DFT results

Crystal & Symmetry & Theory & Remark & Highest optical phonon frequency at Γ [1/cm] \\
\hline
Al1 Cu2 Nb1 & P63/mmc & PET-OMat-S (machine-learned potential) & without LO-TO splitting & 335 \\
Cr1 F6 Ga1 & R-3 & MACE-MPA-0 (machine-learned potential) & without LO-TO splitting & 630 \\
Ag3 Ti2 & I4/mmm & HSE06 & without LO-TO splitting & 217 \\
Cd1 Hg1 S3 Zn1 & P3m1 & PBEsol & without LO-TO splitting & 321 \\